Simulation summary

Crystal & Case & Theory & Spin density integrated over the atom's Voronoi cell [electrons] \\
\hline
4H-SiC & $\mathrm{V_{Si}}$–$\mathrm{S_{C}}$ complex, 4H polytype, charge 0, spin 1, on the hexagonal site of C and the hexagonal site of Si, about Cs symmetry, nucleus: C with 3 Si at 1.82 Å, 3.33 Å from the atom with the most spin & r²SCAN on HSE06 geometries & 0.440 \\
baddeleyite-type HfO$_{2}$ & $\mathrm{V_{O}}$–$\mathrm{W_{Hf}}$ complex, charge +1, spin 1/2, on the O site with 4 Hf at a mean 2.20 Å, about C1 symmetry, nucleus: Hf with 6 O at 2.03 to 2.25 Å, 3.38 Å from the atom with the most spin & r²SCAN on HSE06 geometries & -0.011 \\